First-principles data

Compound  Symmetry  System  Method  Result  experiment
Rb2Te  P4/nmm, tetragonal  -  HSE06  density 3.434 g/cc; mean NN distance 3.606 Å; a-axis length 5.538 Å; lattice parameter c 9.413 Å; d_avg (Rb site to first-shell neighbours) 4.080 Å  Rb2Te (phase not stated): density 3.62 g/cm³ (pycnometric)
NiCuTe  F-43m, cubic  -2% biaxial strain in the (001) plane  r²SCAN  density 8.463 g/cc; mean NN distance 2.517 Å; shortest Ni nearest-neighbour distance 2.517 Å; longest Ni bond length in the first coordination shell 2.517 Å; strain perpendicular to the (001) plane 3.279 %  -
Na2LiInI4  I4/mmm, tetragonal  -  HSE06  density 3.959 g/cc; mean NN distance 3.088 Å; a-axis length 6.661 Å; lattice parameter c 12.77 Å; average distance from the In site to its 6 nearest neighbors 3.392 Å  -
ZrPt2SSe5  P3m1  -  r²SCAN+D3(BJ)  density 7.583 g/cc; mean NN distance 2.546 Å; a-axis length 3.706 Å; lattice parameter c 16.72 Å; average distance from the Zr site to its 6 nearest neighbors 2.674 Å  -
Ca2SnO4  Imma, orthorhombic  -  r²SCAN  density 4.263 g/cc; mean NN distance 2.128 Å; a-axis length 6.473 Å; lattice constant b 6.645 Å; lattice parameter c 9.523 Å; d_avg (Ca site to first-shell neighbours) 2.301 Å  -
NdRuSi3  I4mm, tetragonal  -  PBEsol  density 6.426 g/cc; mean NN distance 2.474 Å; a-axis length 4.144 Å; lattice parameter c 9.918 Å; average distance from the Ru site to its 5 nearest neighbors 2.337 Å  -
wurtzite BP  P63mc  -  r²SCAN  density 2.981 g/cc; mean NN distance 1.957 Å; a-axis length 3.188 Å; lattice parameter c 5.290 Å; smallest separation between any boron atom and another atom 1.957 Å  BP (cubic, F-43m): density 2.97 g/cm³ (theoretical density)
MgPd2  Fd-3m  -  r²SCAN  density 7.780 g/cc; mean NN distance 2.766 Å; a-axis length 7.398 Å; average distance from the Pd site to its 6 nearest neighbors 2.616 Å  -
MgInZr8Au2  I4/mmm  -  r²SCAN  density 7.949 g/cc; mean NN distance 3.073 Å; a-axis length 4.569 Å; lattice parameter c 25.27 Å; average distance from the Au site to its 12 nearest neighbors 3.066 Å  -
Ti6Ga2O  P-3m1, trigonal  -  r²SCAN  density 5.569 g/cc; mean NN distance 2.246 Å; a-axis length 5.721 Å; lattice parameter c 4.657 Å; average distance from the Ga site to its 12 nearest neighbors 2.848 Å  -
PtNi3Se6  R3, rhombohedral  -  r²SCAN  density 7.744 g/cc; mean NN distance 2.422 Å; a-axis length 6.200 Å; lattice parameter c 16.33 Å; average distance from the Se site to its 4 nearest neighbors 2.456 Å  -
Ti2V3Fe  R-3m, rhombohedral  -  r²SCAN  density 6.010 g/cc; mean NN distance 2.538 Å; a-axis length 5.033 Å; lattice parameter c 11.50 Å; average distance from the Fe site to its 6 nearest neighbors 2.405 Å  -